Task: estimate the DFT (PBEsol) result for Zr3TaC4 (Pm-3m, #221).
Answer: mean atomic volume 12.2 A^3/atom

Q: What does DFT (r2SCAN) give for KCd2GaSe4 (I-4)?
A: The mean atomic volume is 30.1 A^3/atom.

Q: What does LDA (VWN) give for VTa2C (P63/mmc, #194)?
A: The N(E) within ~0.2 eV of EF is 1.087 states/eV per atom.

Q: What does hybrid DFT (HSE06) give for Pt6TiIn (P4/mmm, #123)?
A: The c33 is 313.9 GPa, the c44 is 105.8 GPa, the ν (Hill average) is 0.337, the longitudinal sound velocity vl (polycrystalline) is 4.437 km s⁻¹, the S-wave velocity of the polycrystalline material is 2.200 km s⁻¹ and the θD from the mean sound velocity is 294.8 K.

Task: estimate the SevenNet-0 (machine-learned potential) result for TiSiO4 (I-4, #82) (biaxial ε∥ = -1%, (001) plane).
Answer: mean atomic volume 20.6 A^3/atom

Task: estimate the BEEF-vdW result for Al3GaP3Sb (Amm2, #38).
Answer: heat of formation -0.43 eV atom⁻¹

Q: What does DFT (PBEsol) give for Ti2Hg (I4/mmm) (remark: without LO-TO splitting)?
A: The highest Γ-point phonon frequency is 266 cm^-1.

Q: What does hybrid DFT (HSE06) give for CdNaCs2F6 (Fm-3m, #225) (biaxial ε∥ = +1.2%, (001) plane)?
A: The mean atomic volume is 18.4 A^3/atom.

Task: estimate the DFT (PBEsol) result for In3N2P (P31m, #157) (remark: without LO-TO splitting).
Answer: highest Γ-point phonon frequency 539 cm^-1

Task: estimate the DFT (PBEsol) result for Zn2Hg2SSeTe2 (Cmm2) (remark: without LO-TO splitting).
Answer: highest Γ-point phonon frequency 257 cm^-1

Task: estimate the DFT (r2SCAN) result for SrCaAg2Au2Si4 (C222) (on the lattice of SrCaAg2Cu2Si4).
Answer: N(E) within ~0.2 eV of EF 0.249 states/eV per atom

Q: What does DFT (PBEsol) give for NiRhRuTa (Pmmm, #47)?
A: The ν (Hill average) is 0.286, the longitudinal sound velocity vl (polycrystalline) is 5.847 km s⁻¹, the S-wave velocity of the polycrystalline material is 3.199 km s⁻¹ and the θD from the mean sound velocity is 445.8 K.